Q: What does optB86b-vdW give for CsNa2CuS2 (space group I4/mmm)?
A: The average volume per atom is 27.6 A^3/atom.